Calculated properties

r2SCAN gives Ta₂O₅ (Pmma) an electron effective mass along b of 0.27 m_e, an electron mass parallel to the a-axis of 1.3 m_e and an effective electron mass in the c direction of 1.9 m_e.
r2SCAN gives CrMoWV (F4̄3m) a V 3d contribution to N(EF) in states per eV per V atom of 0.43, a W 5d contribution to N(EF) in states per eV per W atom of 0.28, a Mo 4d contribution to N(EF) in states per eV per Mo atom of 0.51 and a Cr 3d contribution to N(EF) in states per eV per Cr atom of 0.88.
r2SCAN+rVV10 predicts that Np₃NaRb₂S₈ (Pc) has an average partial charge on rubidium by Bader partitioning of 0.84 e, an average partial charge on sodium by Bader partitioning of 0.86 e, an average partial charge on neptunium by Bader partitioning of 2.04 e and an average partial charge on sulfur by Bader partitioning of -1.08 e.
r2SCAN predicts that Zn₃Cu₂Ta (P4/mmm) has a nearest-neighbour Cu–Zn distance of 2.52 Å and a nearest-neighbour Ta–Zn distance of 2.80 Å.
r2SCAN+U shifted to the HSE06 gap gives V₅Sr₃O₁₂ (I4₁/acd) a direct optical absorption coefficient α at λ = 589 nm of 11 per μm and an ideal PCE at 0.5 μm absorber thickness (direct transitions only) of 21.6 %.
r2SCAN predicts that Co₅Fe₃ (Cmmm) has a Fe 3d PDOS per atom integrated over occupied states of 6.7, an occupied Fe 3d band center relative to the Fermi level of -3.42 eV, a Co 3d PDOS per atom integrated over occupied states of 7.7 and an occupied Co 3d band center relative to the Fermi level of -3.11 eV.
r2SCAN gives Pd₂CaSrP₂ (P3̄m1) a shear modulus of 36.9 GPa, an E of 96.5 GPa, a Poisson's ratio ν of 0.31, a theoretical density of 5.32 g/cc, a bulk modulus of elasticity of 79.2 GPa and an elastic anisotropy (universal index) of 0.40.
r2SCAN+rVV10 gives PdBa₄ (I4/mmm) a Fermi-level density of states of 0.62 per eV per atom.